| Crystal | Symmetry | System | Theory | Calculated VBM–CBM gap [eV] | measured |
|---|---|---|---|---|---|
| AgIn<sub>0.633</sub>Al<sub>0.367</sub>O<sub>2</sub> | R-3m | random solid solution | HSE | 1.99 | - |
| Sn<sub>0.619</sub>Hf<sub>0.381</sub>O<sub>2</sub> | P4<sub>2</sub>/mnm | random solid solution | HSE | 3.92 | - |
| Pb<sub>0.489</sub>Mg<sub>0.511</sub>Se | Fm-3m | random solid solution | HSE | 1.86 | - |
| BaSc<sub>2</sub>Si<sub>3</sub>O<sub>10</sub> | P2<sub>1</sub>/m | - | r²SCAN | 5.42 | - |
| In<sub>3.5</sub>Ga<sub>3.5</sub>Te<sub>10</sub> | R32 | random solid solution | HSE | 1.72 | - |
| A-site-ordered perovskite BaLaCo<sub>2</sub>O<sub>6</sub> | P4/mmm | - | r2SCAN+U | 0.00 | - |
| SrZnAs<sub>0.733</sub>Sb<sub>0.267</sub>F | P4/nmm | random solid solution | HSE | 1.23 | - |
| ordered ZnTe<sub>0.5</sub>Se<sub>0.5</sub> | Cm | - | r2SCAN+rVV10 | 1.59 | ZnTe0.5Se0.5 (alloy, F-43m): band gap 2.3 eV |
| Sn<sub>0.952</sub>Pt<sub>0.048</sub>Se<sub>2</sub> | P-3m1 | random solid solution | HSE | 1.33 | - |
| Sr<sub>2</sub>Co<sub>2</sub>O<sub>5</sub> | Cc | - | r²SCAN | 0.63 | - |
| BaSrPtGa | R3m | - | r2SCAN+rVV10 | 0.00 | - |
| InGaGeF<sub>6</sub> | P3m1 | - | r2SCAN+rVV10 | 3.56 | - |
| Y<sub>0.375</sub>Gd<sub>0.625</sub>TiO<sub>3</sub> | Pnma | random solid solution | HSE | 2.10 | - |
| AlNb0.35Ta0.65O4 | C2/m | random alloy | HSE | 5.37 | - |
| HfNb<sub>2</sub>Te<sub>6</sub> | C2/m | - | r2SCAN+rVV10 | 0.00 | - |
| MgSe2O5 | Pbcn | - | r²SCAN | 3.51 | - |